r2SCAN with HSE06 band edges run on Sr2RhTaO6 (I4/m, tetragonal), Ti on the Ta site (remark: further charges may be stable) finished: number of unpaired electrons per defect of charge 0 = 1, number of unpaired electrons per defect of charge -1 = 0.00
r2SCAN with HSE06 band edges run on Ba2MgB6O12 (R-3, rhombohedral), missing B atom finished: number of unpaired electrons per defect of charge +1 = 0.00, number of unpaired electrons per defect of charge 0 = 1, number of unpaired electrons per defect of charge -1 = 0.00, number of unpaired electrons per defect of charge -2 = 1, number of unpaired electrons per defect of charge -3 = 0.00